α-cristobalite SiO2(101) surface with 4.9 single silanol groups per nm², band of the Si-O stretch of OH bonded to Si (mixed with the motion of the slab's own bonds; the higher in wavenumber of 2 such; one mode per cell) at the reacting site before the step O-HfCl3* + H2O2 → O-HfCl2(OOH)* + HCl (earlier: HfCl4 binds at O-H and loses Cl as HCl), 1.6 nm² cell | rev-vdW-DF2 | bond length averaged over the stretching bonds: 1.625 Å